Simulation summary

| Compound | Functional | Remark | Result |
|---|---|---|---|
| C2/m Sr2Ru3O10(100) on P42/mnm GeO2(110) | r2SCAN+rVV10 with HSE06 band edges | this method failed a lab check: a barrier's change between two metals on one substrate | n-type barrier height -0.0804 eV; p-type barrier height 3.83 eV |
| P4/mmm FeNi(100) on Fm-3m Mg2Sn(110), fit 2 | r2SCAN+rVV10 with HSE06 band edges | this method failed a lab check: a barrier's change between two metals on one substrate | n-type barrier height 0.0973 eV; p-type barrier height -0.0563 eV |
| Ag(001) in contact with Zr-terminated CaZrO₃(010) (orthorhombic perovskite structure) | r2SCAN+rVV10 with HSE06 band edges | - | n-type barrier height 2.18 eV |
| Tl/CdZnTe₂(110) interface | r2SCAN with HSE06 band edges | this method failed a lab check: a barrier's change between two contacts on one III–V crystal; this method failed a lab check: a barrier's change between two nitrides or other such compounds on Si or Ge | n-type barrier height 0.552 eV; p-type barrier height 0.925 eV |